DFT results

r²SCAN gives a film with its surfaces parallel to the (001) planes of FeSb2 (about 8 Å thick) a calculated band gap of 0.00 eV. HSE06 gives the (100) surface of HfThSi2O8 [I-4m2] (6.9 Å film) a calculated band gap of 5.61 eV. HSE06 gives diamond cubic Si [Fd-3m] a calculated band gap of 1.19 eV. In experiments on it, the band gap is 1.12 eV (diamond structure). HSE06@PBE predicts that a freestanding sheet of Al2SeS [P63mc] (1 layer) has a calculated band gap of 2.83 eV. PBE+D3(BJ) predicts that a freestanding sheet of BiSbTe3 [P2/m] (2 layers) has a calculated band gap of 0.45 eV. PBE0@PBE predicts that 4H-SiC has a calculated band gap of 3.80 eV. When it is measured, the band gap is 3.26 eV (4H, below 5 K). r²SCAN gives a (11-20)-oriented surface of MoGeC2 [P3m1] (4.8 Å film) a calculated band gap of 0.00 eV. rVV10 predicts that the (100) surface of FeB-type HfSi [Pnma] (10.4 Å film) has a calculated band gap of 0.00 eV. r²SCAN predicts that a freestanding sheet of InS has a calculated band gap of 2.47 eV. HSE03 predicts that the (001) surface of AlTaO4 [C2/m] (18.4 Å film) has a calculated band gap of 5.19 eV. PBE+D3 gives a sheet of Sb2Te3 a calculated band gap of 0.79 eV. HSE03 predicts that YScF6 [C2] has a calculated band gap of 8.02 eV.